Simulation summary

crystal, symmetry, system, theory, work function φ [eV]
Al5Mn3, I4/mmm, "(101) face, top layer Al, then Mn, Al and Mn", r2SCAN meta-GGA, 4.58
ZnAg2GeTe4, I-4, "(110) face, top layer Te, then AgZn", r²SCAN+rVV10, 5.60